DFT results

PbFeNpO6 (P-31c, No. 163); DFT-HSE06; calculated minimum direct band gap: 2.05 eV; calculated band gap including spin-orbit coupling: 1.86 eV